Crystal & Space group & System & Method & Remark & Result \\
\hline
Sc in the Mo Σ17 (530)[001] symmetric tilt GB (bcc) & - & area per solute atom of 0.87 nm² & GGA-PBEsol & the same calculation in r2SCAN missed its lab check & min E_seg vs. substitutional solute in bulk Mo (E_seg < 0: segregation favored) -0.39 eV \\
gaseous SiH2(SH) & - & name: dihydrido(sulfanyl)silicon & G0W0@ωB97X-D3(BJ)//ωB97X-D3(BJ) & not checked against measurements & EB of occupied level 1 (numbered from the HOMO, degenerate levels grouped) 8.4 eV; EB of occupied level 2 (numbered from the HOMO, degenerate levels grouped) 10.3 eV; EB of occupied level 3 (numbered from the HOMO, degenerate levels grouped) 10.9 eV; EB of occupied level 4 (numbered from the HOMO, degenerate levels grouped) 12.0 eV; EB of occupied level 5 (numbered from the HOMO, degenerate levels grouped) 12.3 eV; EB of occupied level 6 (numbered from the HOMO, degenerate levels grouped) 12.7 eV \\
reaction CH3OH* → CH2OH* + H* on Ir(211) precovered with 1.6 hfac per nm² & - & 1.82 nm² cell, hfac: hexafluoroacetylacetonate & r2SCAN+rVV10//rev-vdW-DF2 & the same calculation in rev-vdW-DF2 missed its lab check on clean surfaces' barriers & forward activation barrier from the adsorbed reactant 0.51 eV; reverse activation energy relative to the separately adsorbed products 1.11 eV \\
gaseous Cu(nacnac)(OH2) & - & name: aqua(N,N'-dimethyl-2,4-pentanediiminato)copper & ωB97X-D3(BJ) & - & zero-point energy 5.939 eV \\
cubic RuSi (ruthenium silicide) & Pm-3m & migration of the aluminum interstitial & r²SCAN & - & Bader charge on Al at the saddle point 2.11 e; transition-state aluminum magnetic moment 0 μ_B; saddle-point relaxation volume 26.6 Å3; minimum Al-Si distance at the transition state 2.16 Å; minimum Al-Ru distance at the transition state 2.21 Å \\
OH-terminated α-cristobalite SiO2(101), 4.9 single SiOH/nm² & - & reaction O-SbCl2* + H2O + H2O → O-SbCl(OH)* + HCl + H2O (co-reactant's ligand exchange; following O-H* + SbCl3 → O-SbCl2* + HCl; the grafted Sb is bonded to one O of the surface), periodic surface cell, 1.63 nm² & r2SCAN+rVV10 & not checked against measurements & binding energy of both co-adsorbed molecules before reaction, negative if bound -1.31 eV; reaction energy after desorption of the gaseous product, relative to the separated reactants 0.55 eV; energy change from the separated reactants to the separated products, at the energetically preferred site found 0.31 eV; reaction energy from separated reactants to adsorbed products, before desorption -0.75 eV; total desorption energy for the two gaseous byproducts 1.30 eV \\
the reaction Ru(hfac)2(CO)2* → Ru(CF3C(O)CC(CF3)O)(hfac)(CO)2* + H* on Ru(0001) precovered with 5.0 H per nm² & - & 1.59 nm² cell, hfac: hexafluoroacetylacetonate & r2SCAN+rVV10//rev-vdW-DF2 & the same calculation in rev-vdW-DF2 missed its lab check on clean surfaces' barriers; the search may have missed a lower arrangement of the layer & forward activation barrier from the adsorbed reactant 0.92 eV; transition-state energy relative to that on the clean surface, both referenced to the gas phase -0.06 eV \\
InGaZnO4 (R3m) with Ti on 25% of the Zn sites (3.1×10²¹ cm⁻³) & - & crystal with Ga and Zn in separate layers, periodic array of neutral dopants, at the undoped r2SCAN lattice, site symmetry m, no spin-orbit coupling & LAK on r2SCAN geometries & not checked against measurements; another form is close in energy, and other methods may prefer it; one dopant per cell can't show mixed charge states & number of free electrons donated by each dopant atom 1 \\